DFT results

Crystal	System	Functional	Remark	Segregation energy from the same sort of site in bulk TiSi2 (negative if bound) (most stable site) [eV]
Co substituting for Si at the (101) twin boundary in C54 TiSi2	1.24 solute atoms per nm², with a the shortest axis and c the longest	RPBE	not checked against measurements	-0.93